Simulation summary

- amorphous InGaZnO4, O atom (of a hydroxyl; neighbours Ga at 1.83 Å (which has 4 O), Zn at 1.97 Å (4 O); H at 1.003 Å; 1.0 Å from the defect) at interstitial H (charge -1; as a hydroxyl; nearest metals Zn at 2.4 Å, Ga at 2.5 Å, Ga at 2.5 Å, In at 2.7 Å and Zn at 3.2 Å): HSE06 on r2SCAN geometries (remark: such values missed their lab check; a learned potential made the glass; metals trap two of the electrons, and in HSE06 such forms are almost never as stable as charge +1; includes a lasting rearrangement of the glass) ¹⁷O quadrupolar coupling constant C_Q 5.49 MHz, quadrupole asymmetry parameter η 0.79